Computed values

LC-ωPBE-D3(BJ)/SMD//B3LYP-D4 with no outer waters and a literature proton hydration energy run on deprotonation of [Zr(H3SiO4)(OH)3(H2O)2] to [Zr(H3SiO4)(OH)4(H2O)]⁻ and H⁺ in aqueous solution, ligand, in any protonation state: silicate (remark: the same calculation in ωB97M-V/SMD missed its lab check; the method's mean absolute error on like measurements is 4.1 log units) finished: acid dissociation constant (pKa) at 25 °C = 10.5
r2SCAN+rVV10 run on SiO2 glass with six Si atoms per OH group (represented by Si36O75H6), reaction Si-OH + NH3 → Si-NH2 + H2O of one molecule with one Si-OH bond, at one 1.61 Å bond picked as typical, with the attacked Si bonded to 4 O, and the leaving O to 1 H and 1 Si at an angle of 125° to the bond (remark: not checked against measurements; the glass is a bond-switching model) finished: initial-state energy (molecule next to the bond) referenced to the free gas and the bare glass = -0.18 eV
ωB97M-V//ωB97X-D3(BJ) run on the gas-phase dissociative ionization e⁻ + TiF4(NH3) → TiF4⁺ + NH3 + 2 e⁻ (remark: not checked against measurements) finished: thermodynamic threshold (T = 0 K) = 15.13 eV
harmonic transition-state theory on optB88-vdW//rev-vdW-DF2 run on the reaction SiClN(CH3)2* → N(CH3)2* + SiCl* on Ni-terminated δ-Ni2Si(100) (axes b < a < c) (remark: the same calculation in rev-vdW-DF2 missed its lab check on barriers) finished: log10 k_fwd (s⁻¹) at 200 °C = 2.7, log10 k_fwd (s⁻¹) at 300 °C = 4.5, log10 k_fwd (s⁻¹) at 400 °C = 5.8, log10 of the backward rate constant in site⁻¹ s⁻¹ at 300 °C and unit coverages = 7.2
CCSD(T)//PBE0-D3(BJ) run on the gas-phase reaction Zr(CH2SiMe3)(NMe2)3 → Zr(NMe2)3 + CH2SiMe3 (remark: not checked against measurements) finished: reaction enthalpy for bond cleavage at 298 K = 323.2 kJ mol⁻¹
HSE06 on r2SCAN+rVV10 geometries run on Pca2₁ Hf0.5Zr0.5O2 with 6.25% La on cation sites, compensated by vacancies on 1.56% of O sites, (111) film at -3% biaxial strain, one quasi-random Hf15Zr15La2O63 cell, uniform polarization reversal with the polar and spacer layers swapping roles finished: calculated bandgap energy (at the transition state) = 5.06 eV
scalar-relativistic LDA run on B + Re system (two neutral atoms in free space), lowest electronic state found, head-on collision, by centre-of-mass energy (remark: not checked against measurements; lacks spin-orbit coupling, which matters here) finished: apsis of the collision at 1 eV = 1.357 Å, apsis of the collision at 3 eV = 1.310 Å, apsis of the collision at 10 eV = 1.199 Å, apsis of the collision at 30 eV = 1.037 Å, apsis of the collision at 100 eV = 0.814 Å, apsis of the collision at 300 eV = 0.613 Å
HSE run on indium gallium zinc oxide (ZnInGaO4) [R3m, #160], Hf substituting for Ga (HfGa) (remark: a further charge may be stable; this method missed its lab check) finished: highest stable charge state = 1 e, lowest stable charge state = 0.00 e
r2SCAN-D4//ωB97X-D3(BJ) run on gas-phase ion-pair formation e⁻ + PH(NMe2) → P(NMe2)⁺ + H⁻ + e⁻ (remark: not checked against measurements) finished: thermodynamic threshold (T = 0 K) = 9.32 eV
r2SCAN+rVV10 run on wurtzite GaN with compensating vacancies on 2.08% of the cation sites and compensating vacancies on 2.08% of the N sites, stress-free, Ga47N47 cell, uniform polarization reversal through the layered hexagonal structure (remark: this method missed its lab check; real films switch at far lower fields) finished: forward intrinsic coercive field (maximum-slope estimate from the switching path) = 39.8 MV/cm, intrinsic coercive field for backward switching, from the steepest slope of the energy path = 39.7 MV/cm
r²SCAN run on amorphous indium zinc oxide with an atomic In:Zn ratio of 2:1, In atom (bonded to 5 O at 2.12 to 2.21 Å), defect-free, quenched sample 2 (remark: such values missed their lab check, which had only other elements; a learned potential made the glass) finished: ¹¹⁵In NQCC (C_Q) = 268 MHz, quadrupole asymmetry parameter η = 0.05
r²SCAN run on Hf0.5Zr0.5O2:Sn (Pca2₁, Sn on 6.25% of cation sites), (001) film at +2% biaxial strain, one quasi-random Hf15Zr15Sn2O64 cell (remark: not checked against measurements) finished: unit-cell edge length a = 5.381 Å, cell length b = 5.148 Å, c-axis lattice parameter = 5.035 Å
transition-state theory on rev-vdW-DF2//r2SCAN+rVV10 (no better than guessing on published processes) run on bare Pt(111) versus amorphous SiO2 with 4.1 OH per nm², initial uptake of tricarbonyl(trimethylenemethane)ruthenium after the inhibitor acetylacetone (enol) (100 Pa; a layer with a one-molecule gap in each cell wherever it stays), precursor at 10 Pa (remark: this method missed its lab check on sticking probabilities; first steps on ideal surfaces, not a film's selectivity; one patch of a glass that a learned potential made; the reference surface relaxed to a lower form; the slab has a lower form; this approach missed its lab check on selectivity; uptake on Pt(111) may be too high) finished: orders of magnitude by which uptake on Pt(111) is faster than on SiO2 at 150 °C = 8.7
RPBE run on Al [Fm-3m], Al divacancy (remark: not checked against measurements) finished: association energy (positive if bound) for 2 × Al vacancy = 0.02 eV
HSE06 on r2SCAN geometries run on amorphous In-Ga-Zn oxide (In:Ga:Zn = 1:3:6), O atom (bonded to 1 In and 3 Zn; 3.41 Å from the defect) at interstitial H (charge -1; as H on metal; nearest metals Zn at 1.7 Å, In at 1.8 Å, In at 2.7 Å, Zn at 3.3 Å and In at 3.4 Å) (remark: such values missed their lab check; a learned potential made the glass; usually not the lowest form at this charge) finished: nuclear quadrupole coupling constant C_Q of ¹⁷O = -2.04 MHz
HSE run on Sn_Ga with added H near the a-Al2O3/a-InGaZnO4 interface, 0.6 Å into the amorphous InGaZnO4 from interface 1 (remark: one site in one model; not checked against measurements) finished: energy change on passivation, atoms exchanged with H2 molecules, Fermi level at midgap of amorphous InGaZnO4 (negative if exothermic) = -1.98 eV
PBE0-D3(BJ)//ωB97X-D3(BJ) run on the gas-phase dissociative electron attachment e⁻ + CoOF → CoO⁻ + F (remark: not checked against measurements; a ground state's spin is unsure) finished: thermodynamic threshold (T = 0 K) = 3.45 eV
PBE0-D3(BJ) run on gaseous Ga(NMe2)2(OH) finished: molecular dipole moment = 1.76 D, HOMO eigenvalue = -5.92 eV, calculated ΔE_HOMO-LUMO = 5.45 eV, E_ZPE = 465.8 kJ mol⁻¹, absolute entropy at 298 K (standard state) = 462 J/(mol K), calculated harmonic wavenumber of the strongest IR absorption band = 2972 cm^-1
ωB97M-V/SMD//B3LYP-D4 with no outer waters run on aqueous [TiO(C2H3O2)2(H2O)2], distorted pentagonal bipyramidal, singlet, ligand bound by 4 carboxyl O; ligand, in any protonation state: acetate finished: smallest Wiberg bond index for carboxy O atoms bound to Ti = 0.36, max WBI(Ti–O_carboxyl) = 0.37, Wiberg bond index (WBI) of the Ti–oxo bond = 1.98, smallest WBI between Ti and a coordinated water molecule = 0.16, largest Ti–O(water) Wiberg bond index = 0.31
HSE06-D3(BJ) on r2SCAN+rVV10 geometries run on monolayer GaSe-type AlS on a polar monolayer of CuInP2S6, √3×√3 on 1×1 cells, rotated by 30°, the polar layer strained to fit, as the polar layer's dipole switches from away from GaSe-type AlS to toward it (remark: not checked against measurements; probably too large, from the D3 term) finished: energy difference per unit area (final minus initial) = -3.29 meV/Å²
harmonic transition-state theory on r2SCAN+rVV10//rev-vdW-DF2 run on the reaction Al(acac)I* → Al(acac)* + I* on Al/Ni-terminated NiAl(110), acac: acetylacetonate (remark: the same calculation in rev-vdW-DF2 missed its lab check on barriers; the saddle has no imaginary mode on a rigid slab; an earlier saddle may be higher) finished: log10 k_fwd (s⁻¹) at 200 °C = 10.8, log10 k_fwd (s⁻¹) at 300 °C = 11.1, log10 k_fwd (s⁻¹) at 400 °C = 11.3, log10 of the backward rate constant in site⁻¹ s⁻¹ at 300 °C and unit coverages = 10.2
HSE run on Ti_Ga with added H near the a-Al2O3/a-InGa3Zn2O8 interface, 2.2 Å into the amorphous InGa3Zn2O8 from interface 1 (remark: one site in one model; not checked against measurements) finished: H dissociation energy to interstitial H 5.5 Å into a-InGa3Zn2O8, EF at the VBM of a-InGa3Zn2O8 = -0.29 eV, EB, positive when bound, relative to interstitial H 5.5 Å deep in amorphous InGa3Zn2O8, EF at the centre of the amorphous InGa3Zn2O8 gap = -0.29 eV, binding energy of H relative to interstitial H at 5.5 Å into the amorphous InGa3Zn2O8, positive for bound, EF at the a-InGa3Zn2O8 CBM = -0.29 eV
B2GP-PLYP-D3(BJ)//ωB97X-D3(BJ) run on reaction WOBr4(g) → WBr4(g) + O(g) (remark: not checked against measurements) finished: 0 K bond dissociation energy = 6.21 eV
HSE run on O vacancy in amorphous HfO2 stack with W(110) electrodes, 1.2 Å from the electrode's outer plane at interface 1, at a site bonded to 1 Hf + 3 W, 8.8×10¹³ per cm² (remark: one site in one model; not checked against measurements) finished: ΔEf at the gate-electrode Fermi level, O2 molecules as reference = 3.99 eV, energy change on transferring O from this site to an interstitial site within the gate metal (negative if favorable) = 4.50 eV, ΔE for O transfer from this site to the nearest interface (negative = exothermic) = -0.38 eV
rev-vdW-DF2 run on CH2CH on Pt(111) finished: shortest C-Pt distance (adsorbate C, surface Pt) = 2.06 Å, length of the C–H bond in the adsorbed state = 1.10 Å, C-C bond length of the adsorbed species = 1.47 Å
ωB97M-V//ωB97X-D3(BJ) run on gaseous Ti(allyl)Cl2, name: (allyl)dichlorotitanium (remark: not checked against measurements) finished: adiabatic IP = 7.72 eV
rev-vdW-DF2 run on CH3CH(CH3)CH3 adsorbed on Al-terminated γ-TiAl(110) (remark: this method missed its lab check) finished: energy of adsorption (negative = exothermic) = -0.32 eV, E_form using CH4 gas and H2 gas as references = 1.57 eV
LAK on r2SCAN geometries run on In2O3 with an amorphous structure, O atom (bonded to 4 In; 2.34 Å from the defect) at interstitial H (charge -1; as a hydroxyl; nearest metals In at 2.5 Å, In at 2.5 Å, In at 2.6 Å, In at 2.8 Å and In at 2.8 Å) (remark: such values missed their lab check; a learned potential made the glass; it may ionize in a larger cell; metals trap two of the electrons, and in HSE06 such forms are almost never as stable as charge +1; includes a lasting rearrangement of the glass) finished: nuclear quadrupole coupling constant C_Q of ¹⁷O = 3.78 MHz
r2SCAN+rVV10 run on tetragonal (P4mm) PbTiO3(001) sandwiched between short-circuited Pt(001) electrodes, 21 cation planes thick, ending in PbO, fcc Pt strained to fit the film, abrupt single-domain model, planes counted from the interface that the polarization points away from (remark: not checked against measurements) finished: average Bader charge of the cations in cation plane 1 = 1.43 e, average Bader charge of the cations in cation plane 2 = 2.28 e, average Bader charge of the cations in cation plane 3 = 1.43 e, average Bader charge of the cations in cation plane 4 = 2.29 e, average Bader charge of the cations in cation plane 5 = 1.43 e, average Bader charge of the cations in cation plane 6 = 2.29 e
PBE0-D3(BJ) on r2SCAN+rVV10 geometries run on porous organosilicate glass (SiCOH) with two methyl groups to three Si (modelled as Si27C18O45H54), reaction Si-CH3 + H2 → Si-H + CH4 of one molecule with one Si-CH3 bond, lowest found in a search over such bonds (remark: the same calculation in r2SCAN+rVV10 missed its lab check on reaction energies; the glass is a bond-switching model) finished: net reaction energy (zero at infinitely separated molecule and glass, byproduct evolved as free gas, exothermic negative) = -0.12 eV
harmonic transition-state theory on rev-vdW-DF2 run on the reaction MoOCl4* → MoCl4* + O* on Mo(110) precovered with 10.7 O per nm², 1.12 nm² cell (remark: this method missed its lab check on clean surfaces' barriers; the layer rearranges into a higher form than its reference, and a lower one may exist; a pose with a barely broken bond is lower; an adsorbed state may be short-lived; it may split as it lands; the layer has a lower arrangement that the search missed; the barrier may be far too high, as the path may not begin at the reactant's lowest pose; may be too fast, as any rise to the separated fragments isn't counted) finished: log10 k_fwd (s⁻¹) at 200 °C = 2.7, log10 k_fwd (s⁻¹) at 300 °C = 4.3, log10 k_fwd (s⁻¹) at 400 °C = 5.5
r2SCAN+rVV10//rev-vdW-DF2 run on Br atom transfer from adsorbed SiHBr2 to the Si-terminated (112) surface of tetragonal WSi2, leaving SiHBr* (remark: not checked against measurements; the surface itself rearranges) finished: energy of reaction with all species adsorbed separately = -0.58 eV